When MgO3Si (R-3) is measured, the formation enthalpy is -1509 kJ/mol (akimotoite, 298 K). Calculations on akimotoite (MgO3Si) with GGA-PBEsol yield a formation energy of -2.85 eV/atom.
With GGA-PBEsol, we obtain for Al3BN6Sc2 in P3m1 (remark: doubtful: it includes the strain energy of another functional's geometry) a formation energy of -1.30 eV/atom.
With RPBE, we obtain for Ni2InGe in Fm-3m a formation energy of -0.01 eV/atom.
With SevenNet-l3i5 (machine-learned potential), we obtain for BaPbTi2O6 in P4mm a formation energy of -2.69 eV/atom.